| formula | symmetry | system | functional | remark | result |
|---|---|---|---|---|---|
| scheelite-type LuO4V | - | iridium-on-vanadium substitution, 1 in 4 | BEEF-vdW | - | total magnetic moment per cell 1.999 Bohr magnetons; max. atomic spin moment ms 1.068 Bohr magnetons |
| monoclinic AuSn4Sb (gold tin antimonide) | C2/c | (110) facet, 11.4 Å film | HSE06 hybrid DFT | - | electron work function 4.05 eV |
| tetragonal Au | I4/mmm | gallium on a lattice site, 1 in 36 | DFT (PBEsol) | - | DOS within ~0.4 eV of EF 0.290 states/eV per atom |
| orthorhombic Ca-La-Ni compound CaLa2Ni2 | Cmmm | - | MACE-MPA-0 (machine-learned potential) | - | ΔHf -0.27 eV atom⁻¹ |
| Ta2Re4W | C2/m | - | r2SCAN meta-GGA | - | DOS within ~0.4 eV of EF 0.615 states/eV per atom; ΔE_mix vs. C2/m Ta2W5 and C2/m Ta2Re5 -36.36 meV atom⁻¹ |
| stannite CoCu2Se4Sn | - | mercury-on-copper substitution, 1 in 8 | r2SCAN meta-GGA | - | length of lattice vector a 5.712 angstrom; unit cell dimension c 11.38 angstrom; average distance from the impurity site to the 4 nearest atoms 2.648 angstrom; ΔV/V (per-atom volumes) 2.723 % |
| HfTiNi2 | R-3m | (11-20) surface, 8.3 Å film | DFT (PBEsol) | - | DOS within ~0.2 eV of EF 0.978 states/eV per atom |
| thortveitite-type Ge2O7Sc2 | - | ruthenium-on-germanium substitution, 1 in 6 | HSEsol | - | theoretical largest Eg near the Fermi energy 2.760 eV; theoretical energy gap between occupied and unoccupied states 2.760 eV |
| Co2NiAl | I-4m2 | (100) surface, 3.6 Å film | DFT (PBEsol) | - | average distance from each atom to its closest neighbor 2.343 angstrom; extent of the slab's atomic coordinates along the surface normal 2.246 angstrom; separation of the closest pair of atoms 2.306 angstrom |
| orthorhombic ordered Mg0.75Zn0.25O(100) surface | Imm2 | 3.5 Å film | DFT (PBEsol) | - | theoretical minimum direct energy gap 2.358 eV |
| hexagonal SrRh6As4 (strontium rhodium arsenide) | P-6m2 | silicon-on-arsenic substitution (9-fold site), 1 in 12 | mBEEF | - | DOS within ~0.4 eV of EF 0.445 states/eV per atom |
| Au7AgIn6Sn2 | Pmm2 | neutral Au-on-In antisite (site 4 of 4), 32-atom cell | r2SCAN meta-GGA | - | DOS within ~0.4 eV of EF 0.316 states/eV per atom |
| RhIrPt2 | F222 | - | PBEsol+DMFT | - | theoretical energy gap 0.00 eV |
| tetragonal Hf-Rh-Cu compound Hf3RhCu2 | P4/mmm | - | PET-OMAD-S (machine-learned potential) | without LO-TO splitting | highest-frequency Γ mode without LO–TO splitting 147 cm⁻¹ |
| tetragonal ordered Hf1.5Zr0.5Rh | P4/mmm | neutral antisite zirconium on the hafnium sublattice (13-fold site), 24-atom cell | DFT (PBEsol) | - | DOS within ~0.4 eV of EF 0.824 states/eV per atom |
| Ba2Ag2Sn | C2/c | - | r2SCAN meta-GGA | - | volume 30.9 Å^3/atom |
| TiMo2S3Se3 | Cm | sheet, 1 layer | r2SCAN+rVV10 | doubtful: it includes the strain energy of another functional's geometry | ΔHf -0.92 eV atom⁻¹ |
| cubic ordered K1.25Li0.75O | P-43m | - | TPSSh | doubtful: it includes the strain energy of another functional's geometry | ΔE_mix vs. Fm-3m Li2O and Fm-3m K2O 338.5 meV atom⁻¹ |
| trigonal CdZn2S3 (cadmium zinc sulfide) | P31m | - | DFT (PBEsol) | - | volume 20.9 Å^3/atom |
| ScAgTe2 | R3m | (11-20) surface, 4.2 Å film | r2SCAN meta-GGA | - | electron affinity (EA) 3.91 eV |
| orthorhombic Ag-Sn compound AgSn5(010) surface | Cmmm | 7.3 Å film | DFT (PBEsol) | - | electron work function 4.01 eV |
| Fe3AuO | Cmcm | N substituting for O, 1 in 6 | r2SCAN meta-GGA | - | DOS within ~0.4 eV of EF 0.480 states/eV per atom; DOS spin polarization near EF -54.67 %; total magnetic moment per cell 57.63 Bohr magnetons; max. atomic spin moment ms 3.229 Bohr magnetons |
| rhombohedral MgHgZn2Te4 (magnesium mercury zinc telluride) | R3m | aluminum-on-zinc substitution (site 2 of 2), 1 in 8 | PBEsol+D3 | doubtful: it includes the strain energy of another functional's geometry | ΔE_sub 0.60 eV |
| trigonal CdNa2STe | P3m1 | nitrogen-on-sulfur substitution, 25% N | AM05 | - | total magnetic moment per cell 1 Bohr magnetons; max. atomic spin moment ms 0.580 Bohr magnetons |